First-principles data

* tetragonal Y2PdAg in P4/mmm, #123, +2% isotropic strain within the (110) plane: PBEsol (remark: without LO-TO splitting) ω_max(Γ) 166 cm-1
* LaLuCu2O2Se2 in P4mm, +2% biaxial strain in the (100) plane: PBEsol (remark: without LO-TO splitting) ω_max(Γ) 487 cm-1
* orthorhombic Zr2AuZn in Pmm2, #25: PBEsol (remark: without LO-TO splitting) ω_max(Γ) 206 cm-1
* rhombohedral Au2SnSb2 in R-3m, #166: PBEsol (remark: without LO-TO splitting) ω_max(Γ) 124 cm-1
* hexagonal TaCuGe in P6_3/mmc, #194, using the ZrCuGe cell parameters: PET-OMat-S (machine-learned potential) (remark: without LO-TO splitting) ω_max(Γ) 269 cm-1
* Cu2SnS3 in Imm2, at 6 GPa: HSE06 (remark: without LO-TO splitting) ω_max(Γ) 401 cm-1
* cubic MgYPt2 in Fm-3m, #225: HSE06 (remark: without LO-TO splitting) ω_max(Γ) 240 cm-1
* monoclinic AlSeI in C2/m, #12: SevenNet-l3i5+D3(BJ) (machine-learned potential) (remark: without LO-TO splitting) ω_max(Γ) 416 cm-1
* trigonal Sr3Ti2PbO9 in P-3m1, #164: HSE06 (remark: without LO-TO splitting) ω_max(Γ) 830 cm-1
* orthorhombic SrPtO3 in Imma, #74: PBEsol (remark: without LO-TO splitting) ω_max(Γ) 616 cm-1
* trigonal KCdSbCl6 in P312, #149: SevenNet-0+D3(BJ) (machine-learned potential) (remark: without LO-TO splitting) ω_max(Γ) 247 cm-1
* orthorhombic AuCOBr in Pmmn, #59: HSE06+D3 (remark: without LO-TO splitting) ω_max(Γ) 2256 cm-1
* monoclinic Ba2BiTaO6, (100)-plane biaxial strain: +3%, cell clamped out of plane: r2SCAN (remark: without LO-TO splitting) ω_max(Γ) 727 cm-1
* tetragonal CuHg2AlS4 in I-42m, #121, using the CuHg2AlSe4 cell parameters: PBEsol (remark: without LO-TO splitting) ω_max(Γ) 323 cm-1
* monoclinic VMoS4 in Pm, #6, using the ZrMoS4 cell parameters: r2SCAN+D3(BJ) (remark: without LO-TO splitting) ω_max(Γ) 385 cm-1
* LaIrH6 in R-3m: r2SCAN+D3(BJ) (remark: without LO-TO splitting) ω_max(Γ) 2165 cm-1
* tetragonal CsNa2SbO4 in I-42m, #121: LDA (remark: without LO-TO splitting) ω_max(Γ) 720 cm-1
* trigonal TaCrC in P3m1, #156: HSE06 (remark: without LO-TO splitting) ω_max(Γ) 690 cm-1
* cubic IrPdCuGa in F-43m, #216, +1% isotropic strain within the (001) plane: SOGGA (remark: without LO-TO splitting) ω_max(Γ) 222 cm-1
* tetragonal KMg4SbBi2 in P4/mmm, #123, uniaxial strain ∥ [001]: +0.8%: HSE06 (remark: without LO-TO splitting) ω_max(Γ) 268 cm-1
* monoclinic AlInGaBAs4 in Pm, #6: vdW-DF2 (remark: without LO-TO splitting) ω_max(Γ) 492 cm-1
* cubic AlVO4 in F-43m, #216, +2% isotropic strain within the (001) plane: BLYP+U (remark: without LO-TO splitting) ω_max(Γ) 984 cm-1
* CdZn5Te6 in P-4m2: r2SCAN (remark: without LO-TO splitting) ω_max(Γ) 197 cm-1
* trigonal In7Pb2 in P-31m, #162: vdW-DF-C09 (remark: without LO-TO splitting) ω_max(Γ) 107 cm-1